When AgAlGeO4 [R3c, no. 161] is calculated with r2SCAN, the volume is 19 A^3/atom.
We ran r2SCAN on MgTi4N5 [C2/m, no. 12] and found that its intermediate principal plasma energy normalized to the largest is 0.89, its flat-surface absorptance averaged over the solar spectrum is 43 %, its visible light transmission (VLT) at 10 nm film thickness is 72 %, its −Re(ε)/Im(ε) at a wavelength of 633 nm is 0.71, its 633 nm reflectivity is 44 % and its absolute reflectance anisotropy between polarizations at 633 nm is 19 points.
We ran r2SCAN on Cu2Ga2Te3Se [C2, no. 5] and found that its high-frequency dielectric constant ε_∞ (r2SCAN) is 11.16.
When the (2 0 -1) face of SrRhBi [P21/c, no. 14] is calculated with r2SCAN, the electron work function is 3.2 eV.
When the (110) surface of Ca8N5 [C2/m] is calculated with r2SCAN, the surface energy σ is 0.7 J m⁻².
When ZrGeO4 [I41/a] is calculated with r2SCAN, the mass per unit volume is 6.00 g/cm3, the E_compound − E_competing phases is -12 meV per atom and the E_coh is 6.26 eV atom⁻¹.
When Mg2NiIn8 [P4/mmm, no. 123] is calculated with r2SCAN, the fraction of the positive contribution to thermal expansion canceled by modes with negative Grüneisen parameters at 300 K (r2SCAN) is 0.00 %, the direction-averaged CLTE at 300 K (full QHA with r2SCAN) is 35.3 10⁻⁶/K and the Young's modulus × (r2SCAN average linear CTE at 300 K)² is 25.5 J/(m³ K²).
We ran Boltzmann equation in r2SCAN on ZnGeAsP [Cc] (temperature: 300) and found that its average lattice thermal conductivity at 300 K from the Boltzmann transport equation with r2SCAN is 22.40 W/m-K, its lattice thermal conductivity along the least conductive direction at 300 K (r2SCAN) is 21.13 W/m-K, its κ_L,max/κ_L,min (r2SCAN, 300 K) is 1.13, its mode-averaged phonon linewidth normalized by frequency at 300 K with the r2SCAN meta-GGA is 0.7 % and its coherence fraction κ_C/(κ_P + κ_C) at 300 K from r2SCAN BTE calculations is 0.00 %.
We ran G₀W₀@r2SCAN (with r2SCAN's spin-orbit coupling added) on SiAs4Se8 [F-43m] and found that its computed E_g^dir (G0W0+SOC) is 1.68 eV and its computed difference between the direct and fundamental band gaps (G0W0+SOC) is 0.63 eV.
When benitoite-type BaSi4O9 is calculated with r2SCAN+rVV10, the incompressibility is 150 GPa.
We ran r2SCAN+U on Ba3Fe2WO9 [P63mc, no. 186] and found that its frequency of the softest optical mode at the Brillouin-zone center is 52 cm⁻¹.
We ran r2SCAN+D4 on the (0001) surface of tetradymite-type Sb2Te2Se [R-3m] and found that its surface energy σ is 0.1 J m⁻².
We ran Boltzmann equation in r2SCAN on La2AgP2O [C2/m, no. 12] and found that its coherence fraction κ_C/(κ_P + κ_C) at 300 K from r2SCAN BTE calculations is 5.73 %, its κ_L,max/κ_L,min at 300 K (r2SCAN, BTE) is 2.77, its lattice contribution to the thermal conductivity along the least conducting axis at 300 K, calculated by solving the BTE with the r²SCAN functional is 1.63 W/m-K, its mean ratio of phonon line width to phonon frequency at 300 K (DFT-BTE, r2SCAN) is 2.12 % and its lattice thermal conductivity (κ_xx + κ_yy + κ_zz)/3 at 300 K in r2SCAN is 2.84 W/m-K.
When Ca4Al2Si2O11 [C2/c, no. 15] is calculated with r2SCAN+rVV10, the shear modulus μ is 96 GPa and the Young modulus is 239 GPa.
We ran evGW0 from r2SCAN on Al2(CN2)C [P-4m2, no. 115] and found that its minimum direct band gap (evGW0) is 4.07 eV.
We ran HSE06 on In2TeS4 [I4/m] and found that its computed minimum direct energy gap is 2.63 eV.